Calculated properties

Q: What does transition-state theory on rev-vdW-DF2//r2SCAN+rVV10 give for Mo(C6H6)2 adsorbed on a-SiO2 (4.1 OH/nm²) (1.45 nm² supercell) (remark: not checked against measurements; a structure isn't fully relaxed; one patch of a glass that a learned potential made; the slab has a lower form)?
A: The Arrhenius activation energy Ea,des for desorption of the intact molecule, T = 250 °C is 0.80 eV, the log10 of the rate constant for non-dissociative desorption in s⁻¹ at 150 °C is 7.2, the log10 of the rate constant for non-dissociative desorption in s⁻¹ at 250 °C is 9.0, the log10 of the rate constant for non-dissociative desorption in s⁻¹ at 350 °C is 10.2 and the log10 of the rate constant for non-dissociative desorption in s⁻¹ at 450 °C is 11.1.

Task: estimate the HSE06 ΔSCF on r2SCAN geometries result for an O atom (of a hydroxyl; neighbours Zn at 2.01 Å (which has 4 O), In at 2.28 Å (6 O), In at 2.30 Å (5 O); H at 0.987 Å; 0.99 Å from the defect) at interstitial H (charge +1; as a hydroxyl; nearest metals Zn at 2.4 Å, In at 2.6 Å, In at 2.7 Å, Zn at 2.9 Å and Zn at 3.0 Å) in melt-quenched amorphous InGaZnO4 (quench rate 3 K/ps) (remark: a learned potential made the glass; without the cell's charged background, about 0.2 eV higher per unit of positive charge).
Answer: O 1s core-level shift (CLS) from the mean O binding energy in the pristine film 1.85 eV